DFT results

When a Cd substitutional on Sb in tetragonal TiSb2 (titanium diantimonide) (I4/mcm) (1 in 16) is calculated with PBEsol, the substitution energy is 1.2 eV.

When Sb substituting for Mo in WMoSe4 (P-1) (1 in 4) is calculated with PBE+rVV10L (remark: doubtful: it includes the strain energy of another functional's geometry), the substitution energy is 4.7 eV.

We ran PBE on an O substitutional on N (next to 1 Ga and 3 In) in trigonal InGaN2 (P3m1) (under +1% of biaxial strain in the (0001) plane (on the ordered crystal's own axes), 1 in 18) (remark: doubtful: it includes the strain energy of another functional's geometry) and found that its substitution energy is -2.3 eV.

When Cd substituting for Na in NaMo3S3 (P63/m) (1 in 4) is calculated with PBE (remark: doubtful), the substitution energy is 1.8 eV.